NaFe2(SO3)2(OH)·H2O in P-1
functional: r2SCAN+U+rVV10
electron mass (along a): 1.7 m_e

PdHgNa2F6 in P1
functional: r²SCAN
electron mass (at 15° from b): 0.88 m_e
electron mass (at 28° from [10−1]): 1.8 m_e
electron mass (at 11° from [1−11]): 3.2 m_e

CuK3S2 in R-3c
functional: r2SCAN+rVV10
electron mass (in the ab plane): 0.56 m_e
electron mass (along c): 0.35 m_e

ZnNa2GeBr6 in R3
functional: r2SCAN+rVV10
electron mass (in the ab plane): 0.57 m_e
electron mass (along c): 4.6 m_e

Rb2AgCl7 in C2/m
functional: r2SCAN+rVV10
electron mass (along c): 0.61 m_e
electron mass (along b): 0.65 m_e

AgCu3O4 in P42/m
functional: r²SCAN
electron mass (in the ab plane): 6.9 m_e
electron mass (along c): 0.86 m_e

CaNpO4 in C2/m
functional: r²SCAN
electron mass (along a): 5.3 m_e
electron mass (along b): 7.8 m_e

SmH3 in P-3c1
functional: r²SCAN
electron mass (in the ab plane): 0.44 m_e
electron mass (along c): 0.50 m_e